Task: estimate the PBEsol result for TiN: the TiN(001) surface with 2 Cl and 1 H added, and 1 Ti removed, structure 6aa51a.
Answer: energy relative to the initial configuration -1.40 eV